First-principles data

We ran MACE-MPA-0 (machine-learned potential) on the (001) facet of barium monosilicide [Cmcm] (film 10.4 angstroms in thickness) and found that its specific surface energy is 0.48 J m⁻².
When the (010) facet of cementite-type Pd$_3$P (film 3.7 angstroms in thickness) is calculated with MACE-MPA-0 (machine-learned potential), the specific surface energy is 1.18 J m⁻².
When the (10-10) facet of CoNi$_2$Al$_3$ [P-3m1] (film 14.0 angstroms in thickness) is calculated with LDA (remark: doubtful: it includes the strain energy of another functional's geometry), the specific surface energy is 2.38 J m⁻².
When the (001) facet of Ag$_4$WO$_4$ [I4/mmm] (film 9.7 angstroms in thickness) is calculated with PET-OMat-S+D3(BJ) (machine-learned potential), the specific surface energy is 0.61 J m⁻².
When the (010) facet of In$_2$GaP$_3$ [Imm2] (film 18.2 angstroms in thickness) is calculated with PBEsol, the specific surface energy is 0.72 J m⁻².
We ran PBEsol on the (010) facet of GeSi$_2$N$_4$ [P2$_1$/m] (film 5.9 angstroms in thickness) and found that its specific surface energy is 2.50 J m⁻².
We ran PBE on the (110) facet of zirconium monosulfide [P4/nmm] (film 5.1 angstroms in thickness) and found that its specific surface energy is 0.49 J m⁻².
When the (110) surface of zinc-blende GaAs [F-43m] (16.3 Å film) is calculated with rSCAN (remark: doubtful: it includes the strain energy of another functional's geometry), the specific surface energy is 0.71 J m⁻². When it is measured, the surface energy is 0.87 J/m² ((110) face, fracture energy, fracture experiments).
When the (110) surface of PtNiGeSi [P4mm] (9.5 Å film) is calculated with PBE (remark: doubtful: it includes the strain energy of another functional's geometry), the specific surface energy is 0.50 J m⁻².
We ran PBEsol on the (100) surface of WMoSi4 [Cmmm] (6.8 Å film) (remark: doubtful: it includes the strain energy of another functional's geometry) and found that its specific surface energy is 2.50 J m⁻².
When the (11-20) surface of HfNbCN [R3m] (6.4 Å film) is calculated with PBE, the specific surface energy is 2.89 J m⁻².
When the (110) surface of tetragonal WSi2 [I4/mmm] (11.3 Å film) is calculated with PBE (remark: doubtful: it includes the strain energy of another functional's geometry), the specific surface energy is 2.32 J m⁻².
When the (010) facet of zinc germanium nitride [P2$_1$/c] (film 15.9 angstroms in thickness) is calculated with LDA (remark: doubtful: it includes the strain energy of another functional's geometry), the specific surface energy is 1.55 J m⁻².
When the (001) surface of rock-salt ZrC [Fm-3m] (11.7 Å film) is calculated with MACE-MPA-0 (machine-learned potential), the specific surface energy is 2.08 J m⁻². When ZrC (Fm-3m) is measured, the mean surface energy is 0.9 J/m².
We ran r2SCAN on the (110) facet of zinc-blende boron phosphide (film 11.2 angstroms in thickness) (remark: doubtful: it includes the strain energy of another functional's geometry) and found that its specific surface energy is 2.10 J m⁻².
We ran PBEsol on the (100) facet of TaMnSi$_4$ [C2/m] (film 7.8 angstroms in thickness) (remark: doubtful: it includes the strain energy of another functional's geometry) and found that its specific surface energy is 1.80 J m⁻².